First-principles data

Crystal, Space group, Method, Remark, Orientationally averaged effective hole mass (harmonic average) [mₑ]
CsK3S2, I-42d, vdW-DF-C09, doubtful, 2.761